cubic Ba2F6LiNa (No. 225) by DFT-r2SCAN → heat of formation -3.7 eV per atom